Simulation summary

At the MS2 level, Ir2TiCa (P4/mmm, No. 123) (remark: doubtful) shows a mean Fermi speed of 5.865 10⁵ m/s.

At the optB88-vdW level, InY2S (R-3m, No. 166) (remark: doubtful) shows a mean Fermi speed of 4.250 10⁵ m/s.

According to HSE06, BaTeSe2 (P4mm, No. 99) (+2% biaxial strain parallel to (001), zero out-of-plane strain) has a mean Fermi speed of 4.296 10⁵ m/s.

At the HSE12 level, YAl3 (Pm-3m, No. 221) (in the Mg3Y lattice) (remark: doubtful) shows a mean Fermi speed of 4.931 10⁵ m/s.

According to LDA, Cu3Au-type Pt3Ti has a mean Fermi speed of 2.446 10⁵ m/s.

According to HSE06, Ca2PtPd (Fm-3m) (remark: doubtful) has a mean Fermi speed of 6.587 10⁵ m/s.

At the PBEsol level, CaSrBa2 (Cmmm, No. 65) (remark: doubtful) shows a mean Fermi speed of 2.691 10⁵ m/s.

At the HSE06 level, Hf2MnRh (P4/mmm) (+1.6% uniaxial strain along [110]) (remark: doubtful) shows a mean Fermi speed of 4.658 10⁵ m/s.